{"formula": "Al2Ge2O7", "sg": "P-1", "xc": "r²SCAN, Reuss's bound at 300 K", "Reuss bulk modulus at 300 K by r2SCAN [GPa]": 223.7}
{"formula": "Fr2Te", "sg": "Fm-3m, #225", "xc": "r2SCAN meta-GGA", "density [g/cm³]": 5.03, "energy above competing phases [meV/atom]": -160}